According to HSE12s+SOC, a film, in (110) orientation, of InPt2Sc (~7 Å thick, outermost In replaced by Al) (remark: doubtful) has a work function Φ of 4.39 eV.

At the r2SCAN+D3(BJ)-ATM level, a (11-20)-oriented MgS2Sc surface (R-3m) (slab thickness = 10.8 Å) shows a work function Φ of 3.10 eV.

At the DFT-PBEsol level, a film, in (001) orientation, of RuSn2Y (slab thickness of about 11 Å, indexed in the ordered cell, Sn atoms nearest the surface replaced with In) shows a work function Φ of 3.96 eV.

According to DFT (r2SCAN), a (101)-oriented IrPtSn4 surface (P4/mmm) (slab thickness = 3.7 Å) has a work function Φ of 4.16 eV.

According to DFT-PBEsol, a (0001)-oriented Ag3In3Zn surface (P63/mmc) (slab thickness = 4.5 Å) has a work function Φ of 4.07 eV.

At the r2SCAN+rVV10 level, the (100) surface of Sc2Ni6Si (C2/m) (8.3 Å film) shows a work function Φ of 4.09 eV.

At the DFT (r2SCAN) level, a (010) film of BaSr2FeO5 (about 12 Å thick (on the ordered crystal's own axes), with S for the outermost O) (remark: doubtful) shows a work function Φ of 3.89 eV.

At the DFT (r2SCAN) level, a film, in (110) orientation, of Mo4Nb4W3 (slab thickness of about 9 Å, indexed in the ordered cell, W atoms nearest the surface replaced with Cr) shows a work function Φ of 4.15 eV.

At the DFT (r2SCAN) level, a (110)-oriented Au4Sc5Zr surface (P4/mmm) (slab thickness = 7.0 Å) shows a work function Φ of 3.50 eV.

At the hybrid DFT (HSE06) level, a (11-20)-oriented AsAuCa surface (P-6m2) (slab thickness = 6.5 Å) (remark: doubtful) shows a work function Φ of 3.84 eV.

At the r2SCAN+SOC level, a (110)-oriented CuRhSnTi surface (F-43m) (slab thickness = 4.4 Å) shows a work function Φ of 4.43 eV.

According to DFT (LDA), a (100)-oriented AsHfP surface (P4/nmm) (slab thickness = 14.3 Å) has a work function Φ of 4.62 eV.

According to optPBE-vdW, the (10-11) surface of Mg8Ag6Sn (R-3) (12.8 Å film) has a work function Φ of 4.12 eV.

According to DFT (r2SCAN), a (110)-oriented FeRh2Ti3 surface (P4/mmm) (slab thickness = 6.2 Å) has a work function Φ of 4.44 eV.

At the DFT (r2SCAN) level, a (110)-oriented Al2FeMn surface (Cmcm) (slab thickness = 4.1 Å) (remark: doubtful) shows a work function Φ of 4.51 eV.

According to BLYP, a (10-10)-oriented MgYZn surface (P-62m) (slab thickness = 19.3 Å) has a work function Φ of 2.82 eV.

At the HISS level, a film, in (11-20) orientation, of Rh2SrZn (slab thickness of about 11 Å, indexed in the ordered cell, Rh atoms nearest the surface replaced with Ru) shows a work function Φ of 3.63 eV.

According to DFT (LDA), a film, in (10-10) orientation, of In2MgSc3 (around 9 Å thick, {211} surface in the parent cubic setting, substitutional Pb on the outermost In sites) has a work function Φ of 3.27 eV.

At the DFT-PBEsol level, a (110)-oriented PtRh surface (I41/amd) (slab thickness = 6.8 Å) shows a work function Φ of 4.88 eV.

At the GAM level, a (010)-oriented Al5Co2Rh2Ru surface (Cm) (slab thickness = 8.2 Å) shows a work function Φ of 4.66 eV.

At the HISS level, the neutral tellurium vacancy (V_Te) (next to 1 Hf and 2 Nb) in a sheet of Hf2NbTe6 (calculated in a cell of 27 atoms) (remark: doubtful: the result may have an error that comes from the set-up or the analysis) shows a work function Φ of 4.92 eV.

According to DFT (LDA), a film, in (001) orientation, of AgHfSc (film thickness ca. 12 Å, Miller indices {001} in the underlying tetragonal lattice, Li substitution at the outermost Sc positions) has a work function Φ of 3.19 eV.

At the BEEF-vdW level, a (110)-oriented Fe3Hf4Mn surface (P4/mmm) (slab thickness = 11.0 Å) shows a work function Φ of 4.49 eV.

At the DFT (r2SCAN) level, a (10-10)-oriented IrPt2 surface (P-3m1) (slab thickness = 12.0 Å) shows a work function Φ of 5.50 eV.

According to DFT-PBEsol, the (100) surface of Cu2BSe3 (Cmc21) (11.0 Å film) has a work function Φ of 5.32 eV.

At the DFT (r2SCAN) level, a freestanding sheet of NbS6SnW shows a work function Φ of 5.91 eV.

According to DFT-PBEsol, a (100)-oriented AgIn2SnSr surface (I4mm) (slab thickness = 6.9 Å) has a work function Φ of 3.81 eV.

According to r2SCAN+rVV10, a (001)-oriented Ca3RhSn3 surface (C2/m) (slab thickness = 14.2 Å) has a work function Φ of 3.73 eV.

At the r2SCAN+SOC level, a (110)-oriented Ga4Rh5Ti surface (P4/mmm) (slab thickness = 4.2 Å) shows a work function Φ of 4.63 eV.

According to DFT-PBEsol, a (100)-oriented CaInMg surface (P4/nmm) (slab thickness = 13.4 Å) has a work function Φ of 3.30 eV.

At the BEEF-vdW level, a (0001)-oriented Mo4Nb5 surface (P-3m1) (slab thickness = 8.3 Å) shows a work function Φ of 3.94 eV.

At the r2SCAN+SOC level, a (101)-oriented Al4HfTi2 surface (I4/mmm) (slab thickness = 4.1 Å) shows a work function Φ of 4.37 eV.